{"compound": "CuZnO2", "space_group": "P3m1", "system": "+1.12% [1-100]/[0001] shear strain", "method": "r2SCAN meta-GGA", "mean nearest-neighbour distance [Å]": 1.943, "shortest Zn–X distance (X in the first shell) [Å]": 1.941, "largest Zn–ligand distance in the first coordination shell [Å]": 2.008}
{"compound": "Sr3ZrTi2O9", "space_group": "P-3m1", "system": "+0.75% shear strain between [11-20] and [0001]", "method": "HSE06 hybrid DFT", "calculated bandgap energy [eV]": 3.7}
{"compound": "Ti2SnSiO8", "space_group": "Pmmm", "method": "rigid-ion Morse (force field)", "V/N [A^3/atom]": 10}
{"compound": "α-Ti", "space_group": "P63/mmc", "system": "+2.25% uniaxial strain along [0001]", "method": "EAM (force field)", "E_strained − E_unstrained [meV atom⁻¹]": 3.539, "uniaxial normal stress (compression negative) [GPa]": 2.735}
{"compound": "Zr3Ti4N7", "space_group": "C2/m", "system": "under uniaxial strain of +0.8% in the [001] direction", "method": "PET-OMAD-S (machine-learned potential)", "V/N [A^3/atom]": 10}
{"compound": "ordered Ge1.5Si1.5N4", "space_group": "P-6", "system": "(0001) plane strained biaxially by -2.25%, remaining dimensions unchanged", "method": "DFT (PBEsol)", "average of the two in-plane principal stresses (tension taken as positive) [GPa]": -11.86}
{"compound": "Ba3ZrTi2O9", "space_group": "Pmm2", "system": "under uniaxial strain of -2% in the [001] direction", "method": "r2SCAN meta-GGA", "V/N [A^3/atom]": 14}
{"compound": "Ag3Zn3Ge2", "space_group": "Pmm2", "system": "(001) plane strained biaxially by +2.4%", "method": "WC", "calculated bandgap energy [eV]": 0.0}
{"compound": "ordered In0.5Al0.5N", "space_group": "P3m1", "system": "at the lattice parameters of GaAlN2", "method": "DFT (PBEsol)", "remark": "doubtful: the gap is so narrow that the bands may be crossed or inverted", "calculated bandgap energy [eV]": 0.1, "lab value": "In0.5Al0.5N (alloy, wurtzite, P63mc): optical gap 2.56 eV (film, sputtered on sapphire, degenerate n-type 10^20-10^21 cm-3, Burstein-Moss shifted)"}
{"compound": "MgSb2", "space_group": "P21/m", "method": "PBE+D3", "remark": "doubtful: it includes the strain energy of another functional's geometry", "heat of formation [eV per atom]": -0.1}
{"compound": "HfSi3O8", "space_group": "C2", "method": "DFT (PBEsol)", "electron effective mass m* [m0]": 0.62}
{"compound": "ordered Rb0.5Li0.5H", "space_group": "P4/mmm", "method": "PET-OMAD-S (machine-learned potential)", "remark": "without LO-TO splitting", "highest optical phonon frequency at Γ [cm⁻¹]": 907}